Computed values

r2SCAN meta-GGA run on L10 NiFe [P4/mmm], (101) surface, 16.5 Å film finished: work function = 4.91 eV
SevenNet-0 (machine-learned potential) run on rutile TiO2, neutral v_O defect, 24-atom supercell, O-rich conditions finished: formation enthalpy = 4.22 eV
r2SCAN meta-GGA run on trigonal SrMn2P2(11-20) surface [No. 164], thickness t = 5.7 Å finished: electronic density of states near the Fermi level (within about 0.2 eV) = 0.492 states/eV per atom, spin polarization P close to the Fermi level = 38.45 %, largest local magnetic moment (spin contribution) = 3.118 μB
r²SCAN+rVV10 run on tetragonal CaC2 [No. 139], neutral v_Ca defect, 48-atom simulation cell finished: theoretical largest eigenvalue gap in the neighborhood of the Fermi level = 1.627 eV, theoretical highest occupied to lowest unoccupied eigenvalue gap = 0.034 eV
DFT (PBEsol) run on orthorhombic RbLaSi4 [No. 20] finished: mass per unit volume = 4.024 g/cm³, mean nearest-neighbour distance = 2.656 Å, a = 9.201 Å, b-axis lattice constant = 9.366 Å, cell parameter along the c axis = 6.450 Å, Rb–neighbour distance averaged over the 20 closest atoms = 3.666 Å
DFT (PBE) run on hcp Cd [No. 194], Mg_Cd defect, +2% biaxial strain in the (0001) plane, 1/36 doping (remark: doubtful) finished: electronic density of states near the Fermi level (within about 0.4 eV) = 0.338 states/eV per atom
LAK run on trigonal Ga2AlP2As [No. 156], Mg_Al defect, 1 in every 4 substituted (remark: doubtful: it includes the strain energy of another functional's geometry) finished: energy of substitution = 1.20 eV
HSE06 hybrid DFT run on zinc-blende SiC(110) surface, H-terminated 9.3 Å slab finished: VBM depth below vacuum = 5.72 eV
DFT (PBE) run on α-cristobalite SiO2, Sb_Si defect, x_Sb = 12.5% finished: theoretical largest eigenvalue gap in the neighborhood of the Fermi level = 3.263 eV, theoretical highest occupied to lowest unoccupied eigenvalue gap = 0.648 eV [experiment: undoped SiO2 (amorphous, fused silica): band gap = 9.0 eV (298 K)]
DFT-LDA run on montroydite (HgO), P_O defect, 1 in every 16 substituted (remark: doubtful) finished: theoretical largest eigenvalue gap in the neighborhood of the Fermi level = 0.436 eV [experiment: undoped HgO (Pnma): band gap = 2.2 eV]
DFT (PBEsol) run on rhombohedral CoNiSi4 [No. 166], Ga_Si defect (4-fold site), 1 in every 16 substituted finished: energy of substitution = 0.35 eV
r2SCAN meta-GGA run on monoclinic ordered PbS0.2Se0.8 [No. 12], Ga_Pb defect (site 1 of 3), 1 in every 15 substituted finished: a = 7.463 Å, b-axis lattice constant = 4.312 Å, cell parameter along the c axis = 17.77 Å, mean distance between the dopant and its 6 nearest neighbours = 2.905 Å, volumetric strain based on volume per atom = -2.040 %
GFN1-xTB (tight binding) run on trigonal ordered MoSe1.75Te0.25 [No. 156] finished: theoretical largest eigenvalue gap in the neighborhood of the Fermi level = 0.880 eV, theoretical highest occupied to lowest unoccupied eigenvalue gap = 0.880 eV
r2SCAN meta-GGA run on trigonal Rb2PtC2(11-20) surface [No. 164], thickness t = 5.5 Å finished: mean nearest-neighbour distance = 2.070 Å, distance between the top and bottom atomic planes of the slab = 3.455 Å, closest atom–atom distance = 1.270 Å
HSE06@PBE run on HfZrSiGeO8 [I-4m2] finished: theoretical Eg = 6.92 eV
rev-vdW-DF2 run on NiPtO4 [P2/m], sheet, 2 layers finished: conduction band minimum below the vacuum level = 7.08 eV
HSE06@PBE run on trigonal MoSeTe [No. 156], nanosheet, number of layers: 1 (remark: doubtful) finished: VBM depth below vacuum = 5.61 eV
PET-OMat-S (machine-learned potential) run on α-Mg(0001) surface, thickness t = 15.4 Å finished: γ_surf = 0.51 J/m^2 [experiment: Mg (P63/mmc): mean surface energy = 0.79 J/m²]
HSE06@PBE run on BiSb3Se2Te4, neutral v_Se defect (next to 2 Bi and 4 Sb) in a sheet, 20-atom simulation cell finished: theoretical largest eigenvalue gap in the neighborhood of the Fermi level = 0.564 eV, theoretical highest occupied to lowest unoccupied eigenvalue gap = 0.564 eV
DFT (PBEsol) run on Li6SbBi [R-3m], Te substituting for Bi, under -0.5% of biaxial strain in the (0001) plane ({111} on the underlying cubic axes), 1 in 4 (remark: doubtful: the moment doesn't fit the electron count, so bands are partly filled on this k-mesh) finished: theoretical largest eigenvalue gap in the neighborhood of the Fermi level = 0.507 eV, theoretical highest occupied to lowest unoccupied eigenvalue gap = 0.000 eV
r²SCAN+D4 run on orthorhombic In2AlP2Sb(010) surface [No. 44], thickness t = 6.4 Å (remark: doubtful: the gap is so narrow that the bands may be crossed or inverted) finished: theoretical Eg = 0.06 eV
PET-OMat-S (machine-learned potential) run on Ir4NiPd3Ge3Si5 [Pm] finished: Hill-averaged shear modulus GH = 68.51 GPa, Hill Young's modulus EH = 180.4 GPa, highest Gamma-point phonon wavenumber of the calculated cell = 396.5 cm-1, energy of mixing ΔE_mix (reference states: Ir4Ni4Ge3Si5 and Ir4Pd4Ge3Si5, both in space group Pm) = 8.262 meV/atom
DFT (PBEsol) run on rhombohedral ordered SnSe0.5Te0.5(11-20) surface [No. 166], thickness t = 4.3 Å finished: conduction band minimum below the vacuum level = 3.76 eV
DFT (PBEsol) run on monoclinic Sc3In2GaN6 [No. 12] finished: static k value = 57.3